First-principles data

Within r²SCAN, Au1 Ni8 (space group I4/mmm, no. 139) is found to have a real part of the dielectric function at 633 nm of -18 and an imaginary permittivity ε″ at 633 nm of 20.
Within r²SCAN, Au3 In2 Sn1 (space group P21/m, no. 11) is found to have a real part of the dielectric function at 633 nm of -26 and an imaginary permittivity ε″ at 633 nm of 16.
Within r²SCAN, Mg2 Pd2 Zr1 (space group Cmmm, no. 65) is found to have a real part of the dielectric function at 633 nm of -6.9 and an imaginary permittivity ε″ at 633 nm of 11.
hP16-WB3 (space group P63/mmc) was studied in r²SCAN, where its real part of the dielectric function at 633 nm equals 6.7 and its imaginary permittivity ε″ at 633 nm equals 20.